Simulation summary

Crystal  Case  Functional  Remark  Centroid of the O K-edge absorption (over 528 to 548 eV, with 1 eV broadening, calibrated to ZnO's measured peak, mean over the 4 sites where it's bonded to 1 In and 2 Ga) [eV]  Centroid of the O K-edge absorption (over 528 to 548 eV, with 1 eV broadening, calibrated to ZnO's measured peak, mean over the 7 sites where it's bonded to 1 In, 1 Ga and 1 Zn) [eV]  Centroid of the O K-edge absorption (over 528 to 548 eV, with 1 eV broadening, calibrated to ZnO's measured peak, mean over the 5 sites where it's bonded to 1 In, 1 Ga and 2 Zn) [eV]  Centroid of the O K-edge absorption (over 528 to 548 eV, with 1 eV broadening, calibrated to ZnO's measured peak, mean over the 4 sites where it's bonded to 1 In and 3 Zn) [eV]  Shift of the onset of the O K-edge absorption (relative to the same atom without the defect, mean over 64 sites) [eV]  Shift of the onset of the O K-edge absorption (relative to the same atom without the defect, lowest of 64 sites) [eV]
amorphous InGaZnO4  O atom (of those within 4 Å) whose 1s level changes most at an O vacancy (charge 0)  LAK with a full core hole on r2SCAN geometries  such values missed their lab check; a learned potential made the glass; some sites may ionize in a larger cell; some sites include a lasting rearrangement of the glass  538.63  538.40  538.44  538.22  -0.24  -1.08